Simulation summary

| Formula | Symmetry | Case | Method | Remark | Result |
|---|---|---|---|---|---|
| Au | Fm-3m | in shear on (111) along [11-2], other stresses relaxed | DFT (PBEsol) | so low a stress is rough, and there may be a later peak | τ_true(γ = 14%) 0.68 GPa; τ_true(γ = 17.5%) 0.57 GPa |
| Ga2O3 (gallia) | #12 | beta gallium oxide type, a longest, b shortest, beta = 104 deg, shear loading on (100) parallel to [001], all other strains free to relax | DFT (PBEsol) | - | τ_true(γ = 21%) 14.9 GPa; τ_true(γ = 22.8%) 15.0 GPa |
| WSi2 (tungsten disilicide) | #139 | C11b, shear along [1-11] on (110) superimposed on a constant 8 GPa hydrostatic pressure, remaining stresses relaxed, stress and strain zeroed at the hydrostatic state | RPBE | - | τ_true(γ = 21%) 28.6 GPa; τ_true(γ = 24.5%) 29.3 GPa; τ_true(γ = 28%) 28.5 GPa |
| SiC (silicon carbide) | #186 | 4H, relaxed (pure) shear in the (11-22)[11-2-3] system | RPBE | - | τ_true(γ = 1.4%) 2.45 GPa; τ_true(γ = 3.5%) 6.22 GPa; τ_true(γ = 7%) 12.7 GPa; τ_true(γ = 10.5%) 19.5 GPa; τ_true(γ = 14%) 26.3 GPa; τ_true(γ = 17.5%) 33.1 GPa |
| W (tungsten) | #229 | constant hydrostatic P = −2 GPa, (112)[-1-11] shear, other σ_ij relaxed, stress and strain referenced to the state under P alone | DFT (PBEsol) | - | τ_true(γ = 1.4%) 2.22 GPa; τ_true(γ = 3.5%) 5.49 GPa; τ_true(γ = 7%) 10.4 GPa; τ_true(γ = 10.5%) 14.4 GPa; τ_true(γ = 14%) 17.0 GPa; τ_true(γ = 17.5%) 18.0 GPa |
| Fe (iron) | #229 | fully relaxed (001)[100] shear deformation | RPBE | functionals differ widely for this metal | τ_true(γ = 1.4%) 1.19 GPa; τ_true(γ = 3.5%) 2.91 GPa; τ_true(γ = 7%) 6.13 GPa; τ_true(γ = 10.5%) 9.57 GPa; τ_true(γ = 12.2%) 10.9 GPa; τ_true(γ = 14%) 12.0 GPa |
| TaN (tantalum mononitride) | #225 | fully relaxed (110)[1-10] shear deformation | RPBE | in r2SCAN the structure is unstable, or nearly so, even before it's strained | τ_true(γ = 17.5%) 18.7 GPa; τ_true(γ = 21%) 17.1 GPa |
| ZrN (zirconium mononitride) | #225 | fully relaxed (111)[11-2] shear deformation | RPBE | past the first instability in r2SCAN | τ_true(γ = 49%) 34.8 GPa |
| Si (silicon) | #227 | ordered alloy with Pb substituting for 1 of 16 Si atoms, charge-neutral Si15Pb cell with F-43m symmetry, sheared on the (111) plane in the [11-2] direction, remaining stresses relaxed to zero | RPBE | - | τ_true(γ = 1.4%) 0.67 GPa; τ_true(γ = 3.5%) 1.62 GPa; τ_true(γ = 7%) 3.01 GPa; τ_true(γ = 10.5%) 4.12 GPa; τ_true(γ = 14%) 4.94 GPa; τ_true(γ = 17.5%) 5.48 GPa |
| LiTaO3 | R3c | LiNbO3-type structure, in shear on (01-12) along [01-1-1], other stresses relaxed | RPBE | - | τ_true(γ = 1.4%) 1.05 GPa; τ_true(γ = 3.5%) 2.58 GPa; τ_true(γ = 5.2%) 3.81 GPa; τ_true(γ = 6.1%) 4.41 GPa; τ_true(γ = 7%) 5.00 GPa; τ_true(γ = 8.8%) 6.08 GPa |
| ZnO (zinc(II) oxide) | #186 | WZ, (0001)[1-100] shear loading, other σ_ij = 0 | DFT (PBEsol) | - | τ_true(γ = 21%) 6.50 GPa; τ_true(γ = 24.5%) 7.16 GPa; τ_true(γ = 28%) 7.65 GPa; τ_true(γ = 31.5%) 7.96 GPa; τ_true(γ = 33.3%) 7.98 GPa; τ_true(γ = 35%) 7.97 GPa |
| Si3N4 (silicon nitride) | #176 | structure type β-Si3N4, shear loading on (01-10) parallel to [2-1-10], other σ_ij = 0 | RPBE | - | τ_true(γ = 1.4%) 1.55 GPa; τ_true(γ = 3.5%) 3.90 GPa; τ_true(γ = 7%) 7.82 GPa; τ_true(γ = 10.5%) 11.7 GPa; τ_true(γ = 14%) 15.2 GPa; τ_true(γ = 17.5%) 18.2 GPa |
| CeO2 | Fm-3m | fluorite-type structure, in shear on (001) along [110], other stresses relaxed | RPBE | - | τ_true(γ = 21%) 6.41 GPa |
| Al2O3 (aluminium oxide) | #167 | corundum lattice, sheared along [1-100] on the (11-20) plane, remaining stresses kept at zero | r2SCAN meta-GGA | - | τ_true(γ = 1.4%) 2.34 GPa; τ_true(γ = 3.5%) 5.81 GPa; τ_true(γ = 7%) 11.3 GPa; τ_true(γ = 10.5%) 16.0 GPa; τ_true(γ = 14%) 19.5 GPa |
| AlN | P63mc | ordered alloy with Ga on 1 of 8 Al sites, wurtzite structure, neutral Al7GaN8 cell of symmetry P3m1, in shear on (10-10) along [-12-10], other stresses relaxed | r2SCAN meta-GGA | - | τ_true(γ = 21%) 19.9 GPa; τ_true(γ = 24.5%) 20.2 GPa; τ_true(γ = 26.2%) 19.8 GPa; τ_true(γ = 28%) 18.9 GPa |
| Al (aluminum) | #225 | fully relaxed (111)[1-10] shear deformation | RPBE | - | τ_true(γ = 1.4%) 0.38 GPa; τ_true(γ = 3.5%) 0.94 GPa; τ_true(γ = 7%) 1.87 GPa; τ_true(γ = 10.5%) 2.59 GPa; τ_true(γ = 14%) 3.09 GPa |
| Ni (nickel) | #225 | fully relaxed (001)[100] shear deformation | DFT (PBEsol) | - | τ_true(γ = 1.4%) 2.10 GPa; τ_true(γ = 3.5%) 5.10 GPa; τ_true(γ = 7%) 9.28 GPa; τ_true(γ = 10.5%) 11.8 GPa; τ_true(γ = 12.2%) 12.2 GPa; τ_true(γ = 14%) 11.9 GPa |
| Pt (platinum) | #225 | fully relaxed (111)[11-2] shear deformation | RPBE | so low a stress is rough, and there may be a later peak; sensitive to the electronic smearing | τ_true(γ = 10.5%) 0.76 GPa |
| C (carbon) | #227 | (111)[11-2] shear with a fixed superimposed hydrostatic pressure of 8 GPa, other stresses relaxed to their hydrostatic values, stress and strain in excess of the hydrostatic preload | RPBE | - | τ_true(γ = 21%) 79.1 GPa; τ_true(γ = 24.5%) 85.4 GPa; τ_true(γ = 28%) 89.8 GPa; τ_true(γ = 31.5%) 92.7 GPa; τ_true(γ = 32.5%) 92.9 GPa; τ_true(γ = 33.2%) 92.8 GPa |
| MgO | Fm-3m | in shear on (111) along [1-10], other stresses relaxed | RPBE | past the first instability in r2SCAN | τ_true(γ = 17.5%) 12.5 GPa; τ_true(γ = 21%) 13.5 GPa; τ_true(γ = 24.5%) 13.8 GPa; τ_true(γ = 28%) 13.7 GPa; τ_true(γ = 31.5%) 13.1 GPa |
| RuAl (ruthenium aluminide) | #221 | fully relaxed (110)[1-11] shear deformation | r2SCAN meta-GGA | past the first instability in r2SCAN | τ_true(γ = 21%) 18.1 GPa; τ_true(γ = 24.5%) 19.1 GPa; τ_true(γ = 28%) 18.7 GPa |
| HfN | Fm-3m | in shear on (001) along [110], other stresses relaxed | RPBE | - | τ_true(γ = 1.4%) 1.63 GPa; τ_true(γ = 3.5%) 4.13 GPa; τ_true(γ = 7%) 8.33 GPa; τ_true(γ = 10.5%) 12.7 GPa; τ_true(γ = 14%) 17.0 GPa; τ_true(γ = 17.5%) 21.0 GPa |
| Ru | P63/mmc | in shear on (0001) along [1-100], other stresses relaxed | RPBE | - | τ_true(γ = 17.5%) 8.64 GPa |
| SiO2 | P3121 | α-quartz structure, in shear on (01-11) along [-12-1-3], other stresses relaxed | RPBE | the indices depend on the axes' setting, which may be turned 180° about c from the usual one | τ_true(γ = 21%) 7.51 GPa; τ_true(γ = 24.5%) 8.89 GPa; τ_true(γ = 28%) 10.2 GPa; τ_true(γ = 31.5%) 11.4 GPa; τ_true(γ = 33.2%) 12.0 GPa |